Computed values

At the a search for hops corrected in HSE06 (with a learned potential, which alone relaxed some or all structures) level, Li2MnO2 (space group Ibca, #73) (ion: Li, by: vacancy, directions: 3) shows a Li vacancy migration barrier for 3D diffusion (HSE06) of 0.55 eV.

At the HSE06 (on a learned potential's structures, which DFT didn't relax again where its forces were small, with any size correction from that potential's own relaxations, and in HSE06's lattice) level, Li23N8H (space group P3m1, #156) (ion: Li, by: vacancy, directions: 3) shows a Li vacancy migration barrier for 3D diffusion (HSE06) of 0.27 eV.